Calculated properties

With G0W0+BSE, we obtain for Kr (space group P63/mmc, hexagonal) an extinction coefficient at 193 nm of 0.000.
Calculations on SrNb2Se6 (space group P-31m, trigonal) with PBEsol yield an extinction coefficient at 193 nm of 1.511.